DFT results

| Crystal | System | Theory | Remark | ε(0/-1) relative to the valence band maximum of bixbyite In$_2$O$_3$ [eV] | ε(-1/-2) relative to the valence band maximum of bixbyite In$_2$O$_3$ [eV] |
|---|---|---|---|---|---|
| extra oxygen atom in an interstitial position near the boundary between Al$_2$O$_3$ (amorphous) and In$_2$O$_3$(001) (bixbyite) | 5.0 Å into the amorphous Al2O3 from interface 1, bonded to 2 Al + 1 O at charge 0, bonded to 3 Al at charge -2 | TASK | one site in one model; a metastable level in HSE06; its depth differs with its charge; the same calculation in HSE06 missed its lab check | 1.33 | 1.25 |